Calculated properties

When an aluminum-on-nitrogen antisite in 2H-AlN (charge -1, spin 1/2, about Cs symmetry, nucleus: Al with 3 N at 1.89 to 1.90 Å and 1 Al at 2.25 Å, 2.25 Å from the atom with the most spin) is calculated with DD-PBE0 on HSE06 geometries, the ²⁷Al nuclear quadrupole coupling constant (NQCC) is -7.30 MHz and the atomic spin population (Voronoi partitioning) is 0.014 electrons.

We ran r2SCAN on HSE06 geometries on an antimony-on-aluminum substitution in sapphire (Al₂O₃) (charge -1, spin 1/2, about C3 symmetry, nucleus: Al with 6 O at 1.80 to 1.99 Å, 3.94 Å from the atom with the most spin, mean of 3 alike) and found that its ²⁷Al nuclear quadrupole coupling constant (NQCC) is -5.09 MHz and its atomic spin population (Voronoi partitioning) is 0.002 electrons.